Computed values

We ran r2SCAN ΔSCF on r2SCAN+rVV10 geometries on a surface Hf atom (bonded to 6 O, and to O of the adsorbate; 1.1 Å below the adsorbate-free surface's top heavy atom) beside the adsorbed product of the step O-H* + MoO2Cl2 → O-MoO2Cl* + HCl on HfO2(001) (monoclinic, hydroxylated, bridging OH at 7.6 nm⁻²) (surface coverage 0.95 nm⁻²) (remark: its lab check passed, but had no case like this; its calibration, in a metal, may not carry over; the product may have lower forms; less sure for a transition metal in a compound) and found that its Hf 4f7/2 XPS binding energy referred to the vacuum level of the surface before adsorption and calibrated to a single measured peak is 21.25 eV.